Computed values

| crystal | symmetry | case | functional | remark | result |
|---|---|---|---|---|---|
| low-density a-InGaZnO$_{4}$ (ρ = 5.53 g/cm³) | - | O atom (bonded to 2 In and 1 Zn; 3.75 Å from the defect) at interstitial H (charge -1; as a hydroxyl; nearest metals In at 2.5 Å, Ga at 2.5 Å, Ga at 2.6 Å, Zn at 2.6 Å and In at 3.1 Å) | HSE06 on r2SCAN geometries | such values missed their lab check; a learned potential made the glass; metals trap two of the electrons, and in HSE06 such forms are almost never as stable as charge +1; includes a lasting rearrangement of the glass | ¹⁷O QCC (C_Q) 5.42 MHz |
| beta-Si3N4 | P63/m | Au on Si's site | HSE06 | spin-orbit coupling matters here, and is left out; less sure for a partly filled d or f shell; the host's gap may be too narrow | (0/1+) donor level above the valence band 0.37 eV; (0/1+) donor level below the conduction band 5.39 eV; (1-/0) acceptor level above the valence band 1.25 eV; (1-/0) acceptor level below the conduction band 4.52 eV; (2-/1-) double acceptor level above the valence band 2.37 eV; (2-/1-) double acceptor level below the conduction band 3.39 eV |
| hydroxylated α-cristobalite SiO$_{2}$(101) (single silanols, 4.9 OH/nm²) | - | band of the Si-O stretch of OH bonded to Si (mixed with the motion of the slab's own bonds; one mode per cell) at the reacting site before the step O-SiH3* + H2O → O-SiH2(OH)* + H2 (earlier: SiH3(NiPr2) binds at O-H and loses NiPr2 as HNiPr2), cell area 1.6 nm² | rev-vdW-DF2 | such values missed their lab check in r2SCAN+rVV10 | harmonic vibrational wavenumber ν̃ 919 cm-1 |
| hexagonal Ru | P6$_{3}$/mmc, no. 194 | [-12-10] step on the (10-10) surface, one-layer step derived from non-reconstructed vicinal (40-41), 16.9 Å terraces capped by a narrowly spaced plane pair, energetically preferred edge termination at the PBEsol level, its lowest-coordination site being Ru with 8 nearest neighbors, mean value for Ru atoms having 8 neighbors inside a 3.15 Å radius | PBEsol | - | atomic shift from the bulk-truncated position perpendicular to the vicinal plane (positive toward the vacuum) -0.11 Å; mean bond-length relaxation (d − d$_{bulk}$)/d$_{bulk}$ -1.5 %; centroid of the occupied d-projected DOS with respect to E$_{F}$ -2.66 eV |
| hexagonal BRh | - | - | r2SCAN + Boltzmann transport | this method missed its lab check | phonon-limited electron mean free path at 295 K along the a axis, calculated as ρλ divided by the phonon-limited resistivity 26.5 nm; c-axis electron mean free path at 295 K, ρλ/ρ$_{ph}$ 23.4 nm; current-weighted electron mean free path along the a axis at 295 K 28.0 nm; c-axis electron mean free path at 295 K (current-weighted average) 24.3 nm |
| the aqueous oxidation of the Si-H bond of Si(GeH3)(OH)2-H (a cluster model of SiGe) by HO2⁻ | - | 3 further explicit waters, etchant at 1 mol/L, multistep oxidation | r2SCAN-D4/SMD//B3LYP-D4 | this method missed its lab check | activation free energy at 25 °C (largest rise from the reactants or any earlier minimum) 32.5 kJ/mol; log10 of the Eyring rate constant per bond (s⁻¹) at 25 °C and 1 M etchant 7.1 |
| the gas-phase dissociation TaMeCl → TaCl + CH3 | - | - | B2GP-PLYP-D3(BJ)//ωB97X-D3(BJ) | not checked against measurements; includes a large, rough spin-orbit shift; a ground state's spin is unsure; spin-contaminated | D_0 3.01 eV |
| clean copper (111) surface | - | reaction HfCl4 → HfCl3* + Cl* at a full inhibitor layer of hexanethiol (bound by HexSH → C6H13S* + ½ H2; 6.1 per nm²), 1.48 nm² supercell | rev-vdW-DF2//r2SCAN+rVV10 | not checked against measurements; an inhibitor lifts off the surface, over an unknown barrier; from a constrained structure, not a true saddle; includes a rearrangement of the surface; the inhibitors move aside, over an unknown barrier; the top may be a constrained point on the way into the layer | energy of the transition state with respect to the separated reactants 1.74 eV; transition-state energy relative to the adsorbed state 1.99 eV; TS energy on the inhibited surface relative to that on the uninhibited surface, each at its best site 2.38 eV |